Calculated properties

formula; theory; remark; result
single adatom of Mo on Cu(111) with one quarter of its top-layer sites taken by Mn; transition-state theory on RPBE with PBEsol's prefactor; "not checked against measurements; functionals disagree on its spin; the added element's arrangement is assumed"; "jump rate per path along the easiest diffusion direction at 25 °C 740 s⁻¹; jump rate per path along the easiest diffusion direction at 100 °C 66000 s⁻¹; jump rate per path along the easiest diffusion direction at 250 °C 1.1e+07 s⁻¹; jump rate per path along the easiest diffusion direction at 400 °C 1.9e+08 s⁻¹"
W adatom on pseudomorphic 2 ML Pt/Ir(111); transition-state theory on RPBE with r2SCAN+rVV10's prefactor; "not checked against measurements; the added element's arrangement is assumed"; "jump rate per path along the easiest diffusion direction at 25 °C 5.4e+09 s⁻¹; jump rate per path along the easiest diffusion direction at 100 °C 2.1e+10 s⁻¹; jump rate per path along the easiest diffusion direction at 250 °C 9.6e+10 s⁻¹"
isolated Mg adatom on Ti(0001); transition-state theory on r2SCAN+rVV10 with PBEsol's prefactor; this method missed its lab check on barriers; "jump rate per path along the easiest diffusion direction at 25 °C 3.4e+08 s⁻¹; jump rate per path along the easiest diffusion direction at 100 °C 1.6e+09 s⁻¹; jump rate per path along the easiest diffusion direction at 250 °C 9.7e+09 s⁻¹; jump rate per path along the easiest diffusion direction at 400 °C 2.6e+10 s⁻¹"
isolated Ni adatom on Ag(111) under 3% biaxial tensile strain; transition-state theory on RPBE with r2SCAN+rVV10's prefactor; "not checked against measurements; only a scale, as the barrier is under 3 kT"; "jump rate per path along the easiest diffusion direction at 25 °C 4.2e+11 s⁻¹; jump rate per path along the easiest diffusion direction at 100 °C 5.8e+11 s⁻¹; jump rate per path along the easiest diffusion direction at 250 °C 8.4e+11 s⁻¹; jump rate per path along the easiest diffusion direction at 400 °C 1e+12 s⁻¹"